First-principles data

A neutral Sb-on-As antisite (site 3 of 4) in Al3As2Sb in Pm (48-atom cell) was studied in hybrid DFT (HSE06), where its mean outward shift of the defect site's first shell of neighbours equals 0.140 Å and its largest shift of a host atom equals 0.147 Å.

Within DFT (r2SCAN), a neutral missing sodium atom (v_Na) (next to 6 Se) in rhombohedral NaZnSeH in R-3m (supercell size: 32 atoms) is found to have a mean outward shift of the defect site's first shell of neighbours of 0.048 Å and a largest shift of a host atom of 0.080 Å.

Within DFT (r2SCAN), a neutral F vacancy in InMnVF6 in P312 (27-atom cell) is found to have a mean outward shift of the defect site's first shell of neighbours of 0.184 Å and a largest shift of a host atom of 0.289 Å.

Within DFT (r2SCAN), a neutral missing zirconium atom (v_Zr) (13-fold site) in monoclinic MgZr3Pt2PdIn2 in Cm (supercell size: 27 atoms) is found to have a mean outward shift of the defect site's first shell of neighbours of -0.019 Å and a largest shift of a host atom of 0.714 Å.

A neutral gold-on-zinc antisite defect (Au_Zn) (11-fold site) in hexagonal Au2Zn3Sn2 in P6_3/mmc (supercell size: 42 atoms) was studied in DFT (r2SCAN), where its mean outward shift of the defect site's first shell of neighbours equals 0.012 Å and its largest shift of a host atom equals 0.226 Å.

Within DFT (PBEsol), a neutral missing manganese atom (v_Mn) in monoclinic Na2MnSnO4 in P2/m (supercell size: 32 atoms) is found to have a mean outward shift of the defect site's first shell of neighbours of 0.180 Å and a largest shift of a host atom of 0.309 Å.

Within DFT (r2SCAN), a neutral Ga vacancy (site 2 of 2) in In5Ga2As7 in R3m (42-atom cell) is found to have a mean outward shift of the defect site's first shell of neighbours of -0.087 Å and a largest shift of a host atom of 0.470 Å.

Within DFT (r2SCAN), a neutral aluminum-on-molybdenum antisite defect (Al_Mo) in trigonal Mo2Zn9Al3 in P-3m1 (supercell size: 42 atoms) is found to have a mean outward shift of the defect site's first shell of neighbours of -0.001 Å and a largest shift of a host atom of 0.069 Å.

Within DFT (r2SCAN), a neutral iodine-on-magnesium antisite defect (I_Mg) (site 1 of 2) in rhombohedral Mg2AgO6I in R3 (supercell size: 40 atoms) is found to have a mean outward shift of the defect site's first shell of neighbours of -0.034 Å and a largest shift of a host atom of 0.751 Å.

Within DFT (r2SCAN), a neutral Au vacancy in AuAg4Ga in Amm2 (36-atom cell) is found to have a mean outward shift of the defect site's first shell of neighbours of -0.043 Å and a largest shift of a host atom of 0.059 Å.

Within DFT (r2SCAN), a neutral zirconium-on-scandium antisite defect (Zr_Sc) in hexagonal ScZrSnC in P-6m2 (supercell size: 32 atoms) is found to have a mean outward shift of the defect site's first shell of neighbours of -0.023 Å and a largest shift of a host atom of 0.025 Å.

A neutral missing iodine atom (v_I) (site 1 of 2) in rhombohedral KNa2YI6 in R3 (supercell size: 30 atoms) was studied in DFT (r2SCAN), where its mean outward shift of the defect site's first shell of neighbours equals 0.465 Å and its largest shift of a host atom equals 2.544 Å.

Within DFT (r2SCAN), a neutral gallium-on-scandium antisite defect (Ga_Sc) (site 2 of 4) in monoclinic Sc7GaN8 in C2/m (supercell size: 32 atoms) is found to have a mean outward shift of the defect site's first shell of neighbours of -0.030 Å and a largest shift of a host atom of 0.088 Å.

A neutral missing indium atom (v_In) (site 2 of 2) in orthorhombic Zn3In2Ge3N8 in Cmm2 (supercell size: 32 atoms) was studied in DFT (r2SCAN), where its mean outward shift of the defect site's first shell of neighbours equals 0.048 Å and its largest shift of a host atom equals 0.130 Å.

Within DFT (r2SCAN), a neutral antimony-on-arsenic antisite defect (Sb_As) (site 3 of 3) in rhombohedral Al6As5Sb in R3 (supercell size: 48 atoms) is found to have a mean outward shift of the defect site's first shell of neighbours of 0.145 Å and a largest shift of a host atom of 0.152 Å.

A neutral nitrogen-on-carbon antisite defect (N_C) (next to 1 H) in a sheet of CuC3NH4I (supercell size: 40 atoms) was studied in DFT (r2SCAN) (remark: doubtful: a label or description may not fit the structure that was computed), where its mean outward shift of the defect site's first shell of neighbours equals -0.127 Å.

A neutral bismuth-on-calcium antisite defect (Bi_Ca) in trigonal CaCuBi in P31m (supercell size: 27 atoms) was studied in DFT (r2SCAN) (remark: doubtful: the result may have an error that comes from the set-up or the analysis), where its mean outward shift of the defect site's first shell of neighbours equals 0.005 Å.

Within r2SCAN+D3(BJ), a neutral bismuth-on-gallium antisite defect (Bi_Ga) in rhombohedral BiGaSnTe in R3m (supercell size: 28 atoms) is found to have a mean outward shift of the defect site's first shell of neighbours of 0.329 Å and a largest shift of a host atom of 0.536 Å.

A neutral missing yttrium atom (v_Y) in orthorhombic Y2Ga3Al3 in Pmmm (supercell size: 32 atoms) was studied in DFT (r2SCAN), where its mean outward shift of the defect site's first shell of neighbours equals -0.158 Å and its largest shift of a host atom equals 0.181 Å.

Within DFT (r2SCAN), a neutral missing oxygen atom (v_O) (next to 2 Mg and 2 Zn) in orthorhombic MgCdZn2O4 in Pmm2 (supercell size: 32 atoms) is found to have a mean outward shift of the defect site's first shell of neighbours of -0.062 Å and a largest shift of a host atom of 0.195 Å.

A neutral O vacancy (site 2 of 4) in UPb2TeO8 in P21/c (24-atom cell) was studied in hybrid DFT (HSE06), where its mean outward shift of the defect site's first shell of neighbours equals -0.004 Å and its largest shift of a host atom equals 0.244 Å.

A neutral iron-on-gold antisite defect (Fe_Au) in tetragonal Hf5Fe2Au in I4/mcm (supercell size: 32 atoms) was studied in DFT (r2SCAN), where its mean outward shift of the defect site's first shell of neighbours equals -0.100 Å and its largest shift of a host atom equals 0.102 Å.

Within DFT (r2SCAN), a neutral Al vacancy (site 4 of 4) in ScGaAl4N6 in P3m1 (36-atom cell) is found to have a mean outward shift of the defect site's first shell of neighbours of 0.309 Å and a largest shift of a host atom of 0.343 Å.

A neutral missing beryllium atom (v_Be) (next to 3 S and 1 Se) in rhombohedral Be2Zn3S3Se2 in R3m (supercell size: 40 atoms) was studied in DFT (r2SCAN), where its mean outward shift of the defect site's first shell of neighbours equals 0.137 Å and its largest shift of a host atom equals 0.190 Å.

A neutral O vacancy (site 3 of 4) in Co2P2O7 in P21/c (44-atom cell) was studied in hybrid DFT (HSE06) (remark: not the ground state), where its mean outward shift of the defect site's first shell of neighbours equals -0.074 Å and its largest shift of a host atom equals 0.603 Å.

A neutral missing platinum atom (Va_Pt) (site 5 of 5) in tetragonal VPt14Ni in P4/mmm (supercell size: 32 atoms) was studied in DFT (r2SCAN), where its mean outward shift of the defect site's first shell of neighbours equals -0.062 Å and its largest shift of a host atom equals 0.098 Å.

Within DFT (r2SCAN), a neutral In-on-Ni antisite in Zr2RhNiCu2In2 in P-4m2 (32-atom cell) is found to have a mean outward shift of the defect site's first shell of neighbours of 0.142 Å and a largest shift of a host atom of 0.147 Å.

Within DFT (r2SCAN), a neutral Cd vacancy (site 2 of 4) in Cd4Se3Te in Pm (32-atom cell) is found to have a mean outward shift of the defect site's first shell of neighbours of -0.129 Å and a largest shift of a host atom of 0.147 Å.

A neutral missing indium atom (v_In) in indium arsenide (supercell size: 32 atoms) was studied in DFT (r2SCAN), where its mean outward shift of the defect site's first shell of neighbours equals -0.217 Å and its largest shift of a host atom equals 0.217 Å.

Within DFT (r2SCAN), a neutral missing nickel atom (v_Ni) (5-fold site) in tetragonal Ca2Ni3GaGe4 in P-4m2 (supercell size: 30 atoms) is found to have a mean outward shift of the defect site's first shell of neighbours of -0.008 Å and a largest shift of a host atom of 0.234 Å.

Within DFT (r2SCAN), a neutral iridium-on-zirconium antisite defect (Ir_Zr) in tetragonal BaZrIr in P4/nmm (supercell size: 24 atoms) is found to have a mean outward shift of the defect site's first shell of neighbours of -0.107 Å and a largest shift of a host atom of 0.129 Å.

Within DFT (r2SCAN), a neutral missing chlorine atom (v_Cl) in matlockite-type calcium hydride chloride (supercell size: 48 atoms) is found to have a mean outward shift of the defect site's first shell of neighbours of 0.000 Å and a largest shift of a host atom of 0.118 Å.